MgBe2Zn2S5 (space group R3m), ordered R3m structure with 20% unlike-atom pairs by HSE => calculated band gap 3.94 eV
Zr3Pd4In2 (space group P-3m1), pressurized to 9 GPa by r2SCAN+SOC => calculated band gap 0.00 eV
Ca3Fe2PbO9 (space group P-3m1) by HSE => calculated band gap 0.00 eV
alpha-BeO, -1.2% uniaxial strain parallel to [1-100] by HSE => calculated band gap 9.69 eV; vs measured: unstrained BeO (P63mc): band gap 10.4 eV